Within r2SCAN+rVV10, AgGaMgSe3 (space group Cm) is found to have an electron mass parallel to the b-axis of 0.12 m0, an electron effective mass at 24° from the c axis of 0.18 m0 and an electron mass in a direction 24° away from the perpendicular to the b–c plane of 0.21 m0.
AgBiS2 (space group R-3m) was studied in r2SCAN, where its electric field gradient (EFG) Vzz at silver nuclei equals 0.96 ×10²¹ V/m², its η of the EFG at Ag equals 0.00, its electric field gradient (EFG) Vzz at bismuth nuclei equals 3.08 ×10²¹ V/m², its η of the EFG at Bi equals 0.00, its Bi quadrupolar coupling constant CQ (absolute value) equals 31.4 MHz and its highest-frequency Bi NQR line equals 5.23 MHz.
Within r2SCAN, BaRh2Zn3 (space group Cmcm) is found to have an Im ε_inter at ħω = 3 eV of 7.5 and an Im ε_inter at ħω = 5 eV of 4.9.
Within r2SCAN, Ag3Mg4Ni (space group P4/mmm) is found to have an E_form of -0.17 eV per atom.